At the r2SCAN level, Mn2Pd in Cmcm shows a maximum on-site magnetic moment of 4.01 μB, a magnetization of 0.00 T, a spin polarization ratio at the Fermi energy (absolute value) of 0.00 % and an energy of the lowest non-ferromagnetic order relative to the ferromagnetic state of -199 meV per magnetic atom.
According to r2SCAN, Be2SiO4 in I-42d has a crystal density of 3.22 g cm⁻³, an energy above the lowest-energy combination of other phases of 75 meV per atom and a cohesive energy of 6.31 eV per atom. As measured, Be2SiO4 (phenacite, R-3) has a density of 2.96 g/cm³ (298 K, X-ray diffraction).
According to r2SCAN+U, Li3MnAl3O7 in Cm has a crystal density of 3.77 g cm⁻³ and an energy above the lowest-energy combination of other phases of 54 meV per atom.
At the r2SCAN level, RuZn3O5 in Pmma shows a formation energy per atom of -1.44 eV per atom.
According to r2SCAN, MgInSi in I4/mmm has an average volume per atom of 20.9 Å³ per atom.
According to PBEsol, ZnCo5Mg6 in Imma has a G of 53 GPa and an elastic modulus (E) of 129 GPa.
At the PBEsol+DMFT at 600 K with a fixed double counting, paramagnetic level, Cr4Co4Ga3 in I4/mmm (double counting: fixed, kelvin: 600) shows a paramagnetic DMFT band gap of 0.0 eV, a m*/m_band (DMFT) of 1.80, a DMFT electronic specific heat coefficient per formula unit of 69.5 mJ/(mol K²), a local magnetic moment at long times in dynamical mean-field theory of 0.90 μB and a DMFT local moment μ_loc (instantaneous) of 2.23 μB.
At the r2SCAN level, RuIn2O5 in Cc shows a calculated minimum direct energy gap of 0.47 eV.
According to r2SCAN+rVV10, eta-Mn3N2 in I4/mmm has an average volume per atom of 10.5 Å³ per atom.
According to r2SCAN, Pt2Ni3O7 in P-1 has a maximum on-site magnetic moment of 1.60 μB, a magnetization of 0.00 T and an energy of the lowest non-ferromagnetic order relative to the ferromagnetic state of -56 meV per magnetic atom.
At the r2SCAN+rVV10 level, SnBi2O4 in P21/c shows a formation energy per atom of -1.17 eV per atom.
According to r2SCAN, Hf3O4H4 in I4/mmm has an average volume per atom of 8.6 Å³ per atom.